First-principles data

With r2SCAN+SOC, we obtain for a Hf dopant on a Ti site in tetragonal Ti2NbSn (P4/mmm) (1 out of 16) a DOS within ~0.4 eV of EF of 0.834 states/eV per atom.
Calculations on a neutral Mn vacancy defect (site 1 of 2) in C14 NbMn2 (36-atom supercell) with SCAN yield a DOS within ~0.4 eV of EF of 1.301 states/eV per atom.
With PBEsol+D3(BJ), we obtain for Mg5In6Al (Immm) a DOS within ~0.4 eV of EF of 0.408 states/eV per atom.
With r2SCAN+SOC, we obtain for an Al dopant on a Ti site (3-fold site) in hexagonal Ti2MoC2Si (P6_3mc) (1 out of 16) a DOS within ~0.4 eV of EF of 0.321 states/eV per atom.
With DFT (LDA), we obtain for Ga substituting for Mo (6-fold site) in Mo3B2 (P4/mbm) (1 in 18) a DOS within ~0.4 eV of EF of 0.499 states/eV per atom.
Calculations on As substituting for S (site 4 of 7) in NbW3S7Se (Cm) (1 in 14) with rev-vdW-DF2 yield a DOS within ~0.4 eV of EF of 0.308 states/eV per atom.
With DFT-PBEsol, we obtain for a Tl dopant on a Ga site in tetragonal Hf4ZnGa (P4/mcc) (1 out of 4) a DOS within ~0.4 eV of EF of 1.056 states/eV per atom.
Calculations on hexagonal molybdenum mononitride (P6_3/mmc) with MS2 yield a DOS within ~0.4 eV of EF of 0.386 states/eV per atom.
With DFT-r2SCAN, we obtain for N substituting for O (next to 1 Fe and 1 Mn) in Sr3MnFeO7 (I4mm) (1 in 28) a DOS within ~0.4 eV of EF of 0.113 states/eV per atom, a DOS spin polarization near EF of 48.71 % and a maximum spin magnetic moment on a single atom of 3.138 Bohr magnetons.
Calculations on a Cl dopant on an O site in cubic Ra2CaPtO6 (Fm-3m) (1 out of 24) with r2SCAN+SOC yield a DOS within ~0.4 eV of EF of 0.558 states/eV per atom.
Calculations on neutral Cu on the Ir site in tetragonal IrCuO4 (I4_1md) (24-atom supercell) with DFT-HSE06 yield a DOS within ~0.4 eV of EF of 0.339 states/eV per atom.
With r2SCAN-L, we obtain for Pt4S5Te3 (Pm) a DOS within ~0.4 eV of EF of 0.232 states/eV per atom.
Calculations on neutral Zr on the Pt site (next to 4 Pt, 7 Zn and 1 Zr) in monoclinic ZrPt6Zn5 (C2/m) (36-atom supercell) with DFT-r2SCAN yield a DOS within ~0.4 eV of EF of 0.296 states/eV per atom.
With DFT-PBEsol, we obtain for tetragonal Mn3Co3Ni4 (P4mm) a DOS within ~0.4 eV of EF of 1.419 states/eV per atom, a DOS spin polarization near EF of -2.26 % and a maximum spin magnetic moment on a single atom of 1.741 Bohr magnetons.
With BEEF-vdW, we obtain for a neutral Sn vacancy in TiNbZnSn (Pmmm) (32-atom cell) a DOS within ~0.4 eV of EF of 0.626 states/eV per atom.
Calculations on ZrNi2Si2 (I4/mmm) with HISS yield a DOS within ~0.4 eV of EF of 0.346 states/eV per atom.